1. bare Cu(111), ethanethiol adsorbed, 0.88 nm² cell, gas at 10 Pa: transition-state theory on r²SCAN+rVV10 log10 θ_eq of the intact molecule at 250 °C, neglecting reactions -3.8
2. hydroxylated monoclinic HfO2(-111), with 2.3 terminal OH and 2.3 bridging OH per nm², aniline adsorbed, 1.31 nm² cell, gas at 10 Pa: transition-state theory on HSE06-D3(BJ)//r²SCAN+rVV10 (remark: not checked against measurements) log10 θ_eq of the intact molecule at 250 °C, neglecting reactions 0.0
3. a-Al2O3 slab with 7.2 surface OH per nm², BCl3 adsorbed, supercell area 1.11 nm², p_gas = 10 Pa: transition-state theory on r²SCAN+rVV10 (remark: not checked against measurements; includes a surface proton's move; one patch of a glass that a learned potential made; the slab has a lower form) log10 θ_eq of the intact molecule at 250 °C, neglecting reactions 0.0
4. a-SiO2 slab with 4.1 surface OH per nm², HfI4 adsorbed on a full inhibitor layer of (dimethylamino)trimethylsilane (bound by SiMe3(NMe2) + H* → SiC3H9* + C2H7N; 2.8 per nm²), less one molecule per cell,, supercell area 1.45 nm², p_gas = 10 Pa: transition-state theory on r²SCAN+rVV10 (remark: not checked against measurements; one patch of a glass that a learned potential made; the slab has a lower form; with estimated vibrations) log10 θ_eq of the intact molecule at 250 °C, neglecting reactions -7.1
5. bare Mo(110), MoCl5 adsorbed on a full inhibitor layer of butylphosphonic acid (bound by BuPO3H2 → PC4H10O3* + ½ H2; 5.9 per nm²), 1.54 nm² cell, gas at 10 Pa: transition-state theory on rev-vdW-DF2//r²SCAN+rVV10 (remark: not checked against measurements; each molecule is taken to wait as the bound ion; the adsorbed precursor is ionized, so this holds only at about one per cell; with estimated vibrations) log10 θ_eq of the intact molecule at 400 °C, neglecting reactions -4.0
6. bare W(110) surface, MoCl5 adsorbed on a full inhibitor layer of butanoic acid (bound by nPrCOOH → C4H7O* + O* + ½ H2; 4.0 per nm²), supercell area 1.48 nm², p_gas = 10 Pa: transition-state theory on r²SCAN+rVV10 (remark: not checked against measurements; with estimated vibrations) log10 θ_eq of the intact molecule at 400 °C, neglecting reactions -1.3
7. bare Ru(0001), tricarbonyl(trimethylenemethane)ruthenium adsorbed on a full inhibitor layer of 1-hexyne (bound by BuCCH → C6H9* + ½ H2; 6.3 per nm²), less one molecule per cell,, 1.57 nm² cell, gas at 10 Pa: transition-state theory on optB88-vdW//r²SCAN+rVV10 (remark: not checked against measurements; with estimated vibrations) log10 θ_eq of the intact molecule at 250 °C, neglecting reactions -9.0
8. pristine (100) surface of TiN, tricarbonyl(1,3-cyclohexadiene)ruthenium adsorbed on a full inhibitor layer of acetylacetone (enol) (bound by Hacac → C5H7O2* + ½ H2; 3.4 per nm²), supercell area 1.78 nm², p_gas = 10 Pa: transition-state theory on rev-vdW-DF2//r²SCAN+rVV10 (remark: not checked against measurements; its electronic state is in doubt; with estimated vibrations) log10 θ_eq of the intact molecule at 250 °C, neglecting reactions -10.6
9. a-Si3N4 with 4.3 NH2/nm² and 4.3 NH/nm², hexamethyldisilazane adsorbed, supercell area 1.16 nm², p_gas = 10 Pa: transition-state theory on ωB97M-V//r²SCAN+rVV10 (remark: not checked against measurements; one patch of a glass that a learned potential made; the slab has a lower form) log10 θ_eq of the intact molecule at 250 °C, neglecting reactions -6.3